We ran strained cells' stresses (r2SCAN+rVV10) on Sc2GeTe4 [C2/m] (temperature: 600, bands: hse06, carriers: holes, doping: 19) and found that its longitudinal elastic stiffness given to AMSET is 76 GPa.

We ran DFT-r2SCAN on beta-manganese dioxide [P42/mnm] and found that its bulk modulus B0 is 256 GPa. When MnO2 (P42/mnm) is measured, the bulk modulus is 260 GPa (pyrolusite, isothermal).